## α-quartz SiO2(10-10) with 7.6 vicinal silanols per nm², etch step (*O)Si(OH)3 + H2O(g) → *OH + Si(OH)4(g) (H2O breaking the last Si-O back bond; once the site has reacted with 2 H2O), 1.31 nm² cell
HSE06-D3(BJ)//r2SCAN+rVV10 with a ωB97M-V cluster correction results
remark: r2SCAN+rVV10 missed its lab check on barriers
activation energy E_a with respect to the adsorbed reactant state: 1.54 eV
transition-state energy minus the sum of the isolated reactant energies: 0.78 eV
E(TS) − E(adsorbed products): 0.98 eV
effective barrier (largest energy rise from an earlier to a later state along the pathway, including desorption): 1.58 eV

## As2Se3 in non-crystalline form, reaction As-As + HF → As-F + H-As of one molecule with one As-As bond, bond with the minimum transition-state energy among those sampled
PBE0-D3(BJ) on r2SCAN+rVV10 geometries results
remark: barely checked against measurements; a learned potential made the glass; probably about 0.2 eV too low, to judge by coupled cluster on molecules
transition-state energy above the molecule's lowest state beside the bond: 1.36 eV

## Si(100)-(2×1) with one Si–OH and one Si–H on every dimer (same-side OH ordering along the row), reaction O-H* + O-Ti(NMe2)3* → (O)2Ti(NMe2)2* + HNMe2 (later ligand exchange; following O-H* + Ti(NMe2)4 → O-Ti(NMe2)3* + HNMe2; the grafted Ti is bonded to one O of the surface), 1.18 nm² supercell
HSE06-D3(BJ)//r2SCAN+rVV10 results
remark: r2SCAN+rVV10 missed its lab check on barriers; may be largely strain; the saddle covers only part of the step
E_a: 0.31 eV
E(TS) − E(adsorbed products): 0.69 eV
effective barrier with desorption included (largest climb from any state to a later one along the reaction path): 0.38 eV

## β-Si3N4(0001) with 6.0 F and 6.0 NH per nm², etch step (*N)SiF3 + H(g) → *N• + SiHF3(g) (H• breaking the last Si-N back bond, from the Si side; once the site has reacted with 2 HF), 1.50 nm² cell
HSE06-D3(BJ)//r2SCAN+rVV10 results
remark: this method missed its lab check on barriers; a lower path may exist; semilocal DFT tends to lower or remove radicals' barriers
activation energy E_a with respect to the adsorbed reactant state: 0.96 eV
transition-state energy minus the sum of the isolated reactant energies: 0.93 eV
E(TS) − E(adsorbed products): 0.42 eV
effective barrier (largest energy rise from an earlier to a later state along the pathway, including desorption): 0.96 eV

## clean GaSb(110), reaction In(CH3)3(g) → In(CH3)2* + CH3* (dissociative adsorption; In(CH3)2 goes to the Sb atom and CH3 to the Ga atom) at two bonded surface atoms (bare Ga and bare Sb), 1.58 nm² cell
r2SCAN+rVV10 results
remark: this method missed its lab check on barriers; no saddle was found; the barrier from the intact adsorbed state is unknown
activation energy from the start of the reaction path: 0.00 eV

## Ge(110), with one F on each top Ge atom, etch step (*Ge)(*GeF)GeF2 + HF(g) → (*GeF)GeF3 + *GeH (HF breaking the Ge-Ge back bond; once the site has reacted with 1 F2), 1.36 nm² cell
HSE06-D3(BJ)//r2SCAN+rVV10 results
remark: r2SCAN+rVV10 missed its lab check on barriers
activation energy E_a with respect to the adsorbed reactant state: 1.32 eV
transition-state energy minus the sum of the isolated reactant energies: 0.99 eV
backward activation energy E_a,b: 1.20 eV

## bare InAs(110) facet, reaction MeOH → OMe* + H* (dissociative adsorption), 1.57 nm² surface cell
r2SCAN+rVV10 results
remark: this method missed its lab check on barriers
energy barrier measured from the adsorbed state: 1.56 eV
ΔE‡ measured from the infinitely separated reactants: 0.64 eV
ΔE‡_rev: 0.46 eV

## bare (111) facet of bixbyite-structured Sc2O3, ligand transfer O* + Hacac → O-H* + acac*, which hands acac to a top Sc atom (originally bonded to 5 O), 1.67 nm² surface cell
ωB97M-V//r2SCAN+rVV10 results
remark: not checked against measurements; a lower path may exist
energy barrier from the adsorbed state: 0.20 eV
relative energy of the transition state, with the separated reactants as zero: -1.49 eV
activation barrier in the reverse direction: 0.92 eV
E_a,overall (largest rise from any state to a later one): 0.20 eV

## bare Mo(110), reaction CCTBA → CO* + C11H10Co2O5* (dissociative adsorption), 1.12 nm² cell
rev-vdW-DF2//r2SCAN+rVV10 results
remark: r2SCAN+rVV10 missed its lab check on barriers; a lower path may exist; the saddle may be that of another motion
energy barrier measured from the adsorbed state: 0.51 eV
ΔE‡ measured from the infinitely separated reactants: -4.90 eV
ΔE‡_rev: 0.20 eV

## Si0.5Ge0.5(100)-(2×1), with one H on each dimer atom, etch step (*Ge)(*Si)(*SiH)Ge(OH) + H2O(g) → (*Ge)(*SiH)Ge(OH)2 + *SiH (H2O breaking the Ge-Si back bond), at the Ge that starts bonded to O at 1.81, Si at 2.40, Si at 2.48 and Ge at 2.45 Å, whose 2.40 Å bond breaks, 1.22 nm² cell
r2SCAN+rVV10 results
remark: this method missed its lab check on barriers; one random arrangement of the alloy
activation energy E_a with respect to the adsorbed reactant state: 1.80 eV
transition-state energy minus the sum of the isolated reactant energies: 1.30 eV
backward activation energy E_a,b: 1.05 eV

## otherwise adsorbate-free InN(11-20) surface, reaction Cl* + H* → HCl(g) (recombinative desorption) at two bonded surface atoms (In-Cl and N-H), 1.40 nm² surface cell
HSE06-D3(BJ)//r2SCAN+rVV10 results
remark: r2SCAN+rVV10 missed its lab check on barriers; no saddle was found
E_a: 2.79 eV

## surface-fluorinated wurtzite ZnO(10-10), θ(F) = 11.9 nm⁻², ligand transfer F* + SiH2Cl2 → Cl* + SiH2FCl, which hands Cl to a top Zn atom (originally bonded to 4 F and 1 O), 1.34 nm² surface cell
ωB97M-V//r2SCAN+rVV10 results
remark: r2SCAN+rVV10 missed its lab check on barriers; the surface is metastable, as it has a lower form
energy barrier from the adsorbed state: 0.48 eV
relative energy of the transition state, with the separated reactants as zero: -0.06 eV
reverse reaction barrier with the products still adsorbed: 1.52 eV
overall activation energy with desorption included, taken as the largest climb from any state to a later one: 0.61 eV

## amorphous La2Hf2O7, reaction La-O + H2O → La-OH + H-O of one molecule with one La-O bond, at one 2.42 Å bond picked for a low transition state, with the attacked La bonded to 6 O, and the leaving O to 1 Hf and 2 La at angles of 104° and 131° to the bond
r2SCAN on r2SCAN+rVV10 geometries results
remark: barely checked against measurements; a learned potential made the glass; other bonds change too; probably about 0.2 eV too low, to judge by coupled cluster on molecules; the search is unsure in glasses with a metal; next to no barrier is left with zero-point energy; the attacked bond doesn't fully break
transition-state energy above the molecule's lowest state beside the bond: 0.08 eV

## fluorinated (-111)-oriented slab of monoclinic ZrO2 with 18.0 × 10¹⁴ fluorine atoms per cm², ligand transfer F* + AlCl(CH3)2 → CH3* + AlFCl(CH3), which hands CH3 to a top Zr atom (originally bonded to 5 F and 3 O; already with 2 CH3 in place of as many F), 1.33 nm² surface cell
RPBE//r2SCAN+rVV10 results
remark: r2SCAN+rVV10 missed its lab check on barriers; a higher saddle may lie on the way; a surface atom is also pulled from its site; the barrier may be largely the molecule's release from another site; the starting surface has a lower form; the surface is metastable, as it has a lower form
energy barrier from the adsorbed state: 0.68 eV
relative energy of the transition state, with the separated reactants as zero: 0.71 eV
reverse reaction barrier with the products still adsorbed: 1.35 eV
overall activation energy with desorption included, taken as the largest climb from any state to a later one: 0.71 eV

## hydroxylated α-Al2O3(0001), with 15.3 bridging OH per nm², reaction O-H* + O-La(OH)2* → (O)2La(OH)* + H2O (condensation; following O-H* + LaCp3 → O-La(C5H5)2* + CpH and then O-La(C5H5)2* + H2O → O-La(C5H5)(OH)* + CpH and then O-La(C5H5)(OH)* + H2O → O-La(OH)2* + CpH; the grafted La is bonded to one O and two OH of the surface), 1.37 nm² cell
HSE06-D3(BJ)//r2SCAN+rVV10 results
remark: not checked against measurements
E_a: 0.61 eV
E(TS) − E(adsorbed products): 0.09 eV
effective barrier with desorption included (largest climb from any state to a later one along the reaction path): 1.53 eV

## otherwise clean germanium (001)-(2×1) surface, reaction F* + H* → HF(g) (recombinative desorption) at the two atoms of one dimer (Ge-F and Sn-H), 2.56 nm² surface cell
RPBE//r2SCAN+rVV10 results
remark: r2SCAN+rVV10 missed its lab check on barriers
E_a: 1.49 eV
reverse activation barrier measured from the adsorbed final state: 0.82 eV

## SnO2 in non-crystalline form, reaction Sn-O + NH3 → Sn-NH2 + H-O of one molecule with one Sn-O bond, at one representative 2.12 Å Sn–O bond, attacked Sn coordinated by 6 O, leaving O by 4 Sn at 95°, 100° and 117° to that bond
r2SCAN on r2SCAN+rVV10 geometries results
remark: barely checked against measurements; a learned potential made the glass; other bonds change too; probably about 0.2 eV too low, to judge by coupled cluster on molecules; the search is unsure in glasses with a metal; includes the molecule's move from another atom, where it may react more easily
transition-state energy above the molecule's lowest state beside the bond: 0.88 eV

## (10-14) MgCl2 surface, ligand transfer Cl* + HI → I* + HCl, which hands I to a top Mg atom (originally bonded to 5 Cl), 1.56 nm² surface cell
rev-vdW-DF2//r2SCAN+rVV10 results
remark: r2SCAN+rVV10 missed its lab check on barriers; a lower path may exist; the saddle may be that of another motion
energy barrier from the adsorbed state: 0.81 eV
relative energy of the transition state, with the separated reactants as zero: 0.53 eV
reverse reaction barrier with the products still adsorbed: 0.21 eV

## pristine GaAs(110) surface with −3.0% strain applied in the surface plane, reaction PH3(g) → PH2* + H* (dissociative adsorption; PH2 goes to the Ga atom and H to the As atom) at two bonded surface atoms (bare Ga and bare As), 1.27 nm² surface cell
RPBE//r2SCAN+rVV10 results
remark: r2SCAN+rVV10 missed its lab check on barriers
energy barrier measured from the adsorbed state: 1.43 eV
ΔE‡ measured from the infinitely separated reactants: 1.28 eV
ΔE‡_rev: 1.13 eV

## bare (111)-oriented Cu2O substrate, etch step SF4(g) → F (on 1 Cu) + SF3 (on 1 O), with the surface's Cu-Cu, Cu-Cu, Cu-Cu, Cu-Cu and Cu-Cu formed, and Cu-Cu, Cu-Cu, Cu-Cu, Cu-Cu and Cu-Cu parted (SF4 breaking its S-F bond), 1.24 nm² surface cell
r2SCAN+rVV10 results
remark: not checked against measurements; a higher saddle may lie on the way; no saddle was found; the barrier from the intact adsorbed state is unknown; the reference surface relaxed to a lower form; the saddle covers only a later part of the step; the surface is metastable, as it has a lower form
activation energy relative to the start of the reaction path: 0.00 eV

## clean GaN(0001) surface with gallium adatoms in a (2×2) arrangement, reaction AsH3(g) → AsH2* + H* (dissociative adsorption; AsH2 goes to the Ga rest atom and H to the Ga adatom) at an adatom and the nearest rest atom (bare Ga and bare Ga), 1.05 nm² surface cell
rev-vdW-DF2//r2SCAN+rVV10 results
remark: r2SCAN+rVV10 missed its lab check on barriers
energy barrier measured from the adsorbed state: 0.52 eV
ΔE‡ measured from the infinitely separated reactants: -0.34 eV
ΔE‡_rev: 1.26 eV

## GeSe in non-crystalline form, reaction Ge-Ge + NH3 → Ge-NH2 + H-Ge of one molecule with one Ge-Ge bond, typical-bond average, N = 3
rev-vdW-DF2 on r2SCAN+rVV10 geometries results
remark: barely checked against measurements; a learned potential made the glass; probably about 0.2 eV too low, to judge by coupled cluster on molecules; many such bonds gave no path; at some sites the attacked bond doesn't fully break; at some sites it includes the molecule's move from another atom, where it may react more easily
transition-state energy above the molecule's lowest state beside the bond: 1.98 eV

## β-ZrF4(100) with one added ZrF4 unit, ligand transfer F* + HBr → Br* + HF, which hands Br to the added Zr atom (originally bonded to 6 F), 1.54 nm² cell
ωB97M-V//r2SCAN+rVV10 results
remark: r2SCAN+rVV10 missed its lab check on barriers
energy barrier from the adsorbed state: 0.43 eV
relative energy of the transition state, with the separated reactants as zero: 0.02 eV
reverse reaction barrier with the products still adsorbed: 0.27 eV

## hydroxylated anatase TiO2(001) with 4.7 terminal OH/nm², reaction O-Ti(OMe)3* + H2O → O-Ti(OH)(OMe)2* + MeOH (co-reactant's ligand exchange; following O-H* + Ti(OMe)4 → O-Ti(OMe)3* + MeOH; the grafted Ti is bonded to one O and one OH of the surface), 1.28 nm² surface cell
RPBE//r2SCAN+rVV10 results
remark: r2SCAN+rVV10 missed its lab check on barriers; a higher saddle may lie on the way; the barrier may be largely the molecule's release from another site; the saddle covers only a later part of the step
energy barrier measured from the adsorbed state: 0.19 eV
ΔE‡ measured from the infinitely separated reactants: 0.09 eV
overall reaction barrier, maximum energy rise from any state to a subsequent state, including product desorption: 0.19 eV